r²SCAN run on TiNbMo4 (space group F-43m) finished: lowest Γ-point phonon frequency excluding acoustic modes (imaginary reported as negative) = 156.9 1/cm
r²SCAN run on AuAg9 (space group P4/mmm) finished: lowest Γ-point phonon frequency excluding acoustic modes (imaginary reported as negative) = 29.00 1/cm
r²SCAN run on Ga3In3As4Sb2 (space group P3m1) finished: lowest Γ-point phonon frequency excluding acoustic modes (imaginary reported as negative) = 27.35 1/cm
r²SCAN run on cesium hexafluoroosmate(V) (space group R-3m) finished: lowest Γ-point phonon frequency excluding acoustic modes (imaginary reported as negative) = -37.71 1/cm
optB86b-vdW run on ZnMnSe2 (space group P-4m2) (remark: not the ground state) finished: lowest Γ-point phonon frequency excluding acoustic modes (imaginary reported as negative) = 85.58 1/cm
PET-OMat-S (machine-learned potential) run on ScRhPdCd (space group F-43m), on the lattice of ScRhNiCd finished: lowest Γ-point phonon frequency excluding acoustic modes (imaginary reported as negative) = 152.3 1/cm
GFN1-xTB (tight binding) run on ordered GaP0.2As0.8 (space group I-4m2), +0.8% biaxial strain in the (001) plane finished: lowest Γ-point phonon frequency excluding acoustic modes (imaginary reported as negative) = 51.97 1/cm
PBEsol run on ordered MoAs0.5P0.5 (space group Pmc2_1) finished: lowest Γ-point phonon frequency excluding acoustic modes (imaginary reported as negative) = 140.5 1/cm, electron-phonon coupling constant λ = 0.434, electron MFP at 300 K = 3.803 nm
r²SCAN run on AlB3P2Sb2 (space group Cmm2), at 12 GPa finished: lowest Γ-point phonon frequency excluding acoustic modes (imaginary reported as negative) = 100.1 1/cm
PBEsol run on Ag2Cs3Br (space group P4/mmm) finished: lowest Γ-point phonon frequency excluding acoustic modes (imaginary reported as negative) = 30.32 1/cm
PET-MAD-S 1.6 (machine-learned potential) run on Zr6Ti4ZnAg (space group I4/mmm) finished: lowest Γ-point phonon frequency excluding acoustic modes (imaginary reported as negative) = 78.00 1/cm
PET-OMat-S+D3(BJ) (machine-learned potential) run on Na2Cs4AsP (space group P-6m2) finished: lowest Γ-point phonon frequency excluding acoustic modes (imaginary reported as negative) = 34.58 1/cm
PBEsol run on Pt2IrSi3 (space group P4/mmm) finished: lowest Γ-point phonon frequency excluding acoustic modes (imaginary reported as negative) = 35.34 1/cm
PET-OMat-S (machine-learned potential) run on Pb4CdTe5 (space group I4/mmm) finished: lowest Γ-point phonon frequency excluding acoustic modes (imaginary reported as negative) = -49.37 1/cm
PBEsol run on Bi2SrBaS5 (space group Cm), +1.2% shear strain between [100] and [010] finished: lowest Γ-point phonon frequency excluding acoustic modes (imaginary reported as negative) = 58.87 1/cm, ε∞ (isotropic average) = 9.726, polarization-averaged long-wavelength refractive index = 3.119
HSE06 run on HP-clinoenstatite magnesium metasilicate, -2.25% biaxial strain in the (001) plane, other dimensions held finished: lowest Γ-point phonon frequency excluding acoustic modes (imaginary reported as negative) = 168.7 1/cm